DFT results

Compound & Space group & Functional & Result \\
\hline
SrSbAsO6 & P312 & DFT-r2SCAN & m* of holes parallel to the (001) plane 8.5 m_0; hole effective mass along c 5.5 m_0 \\
Sr2Cu(BO3)2 & P21/c & DFT-r2SCAN & effective mass of holes in the b direction 2.5 m_0; hole effective mass at 21° from the normal to the bc plane 2.8 m_0; effective mass of holes at 21° to the c-axis 5.9 m_0 \\
CsFeBP$_{2}$O$_{8}$(OH) & P2$_{1}$/c & r2SCAN+U & m*$_{h}$ (7° off [101]) 5.6 m_0; effective mass of holes in the b direction 11 m_0; m*$_{h}$ (9° off [10$\bar{1}$]) 34 m_0 \\
Sr2CdO2Cl2 & C2/m & DFT-r2SCAN & m$_{h}$ at 6° to [100] 2.1 m_0; effective mass of holes in the b direction 8.1 m_0; hole effective mass at 6 degrees from the direction perpendicular to the ab plane 12 m_0 \\
W$_{2}$O$_{2}$Te$_{3}$Se$_{4}$Cl$_{8}$ & Cc & r2SCAN+U+rVV10 & hole effective mass at 4 degrees from the direction perpendicular to the ab plane 1.4 m_0; effective mass of holes in the b direction 8.5 m_0; m$_{h}$ at 4° to [100] 9.4 m_0 \\
LaSmNI$_{2}$Br & C2/m & r2SCAN+rVV10 & effective mass of holes in the b direction 0.83 m_0; effective mass of holes at 3° to the c-axis 11 m_0 \\
Zn$_{2}$AlCr$_{3}$Se$_{8}$ & R$\bar{3}$m & DFT-r2SCAN & m* of holes parallel to the (001) plane 0.85 m_0; hole effective mass along c 1.5 m_0 \\
CaC$_{2}$O$_{2}$N$_{2}$ & R3c & DFT-r2SCAN & m* of holes parallel to the (001) plane 25 m_0; hole effective mass along c 1.3 m_0 \\
KAmO$_{4}$ & C2/c & DFT-r2SCAN & effective mass of holes in the b direction 3.0 m_0; hole effective mass along c 3.6 m_0 \\
ordered Na$_{0.5}$Li$_{0.5}$BaCl$_{3}$ & P2$_{1}$/c & r2SCAN+rVV10 & m$_{h}$ at 9° to [100] 1.7 m_0; effective mass of holes in the b direction 5.0 m_0; hole effective mass at 9 degrees from the direction perpendicular to the ab plane 5.4 m_0 \\
CsAgZnS$_{2}$ & Cmme & r2SCAN+rVV10 & a-axis hole effective mass 0.43 m_0; effective mass of holes in the b direction 1.7 m_0; hole effective mass along c 3.9 m_0 \\
CdPtF$_{6}$ & P$\bar{3}$1c & DFT-r2SCAN & m* of holes parallel to the (001) plane 21 m_0; hole effective mass along c 3.8 m_0 \\